## TeAsI (P21/m)
HSE06+D3 results
minimum distance from Te to any other atom: 2.687 Å